Simulation summary

HfNi₂Si₈Ti in P2/m / r²SCAN-L (remark: doubtful: it includes the strain energy of another functional's geometry) / mixing energy relative to TiNiSi₄ and HfNiSi₄ in the R3̄m structure: 6.452 meV per atom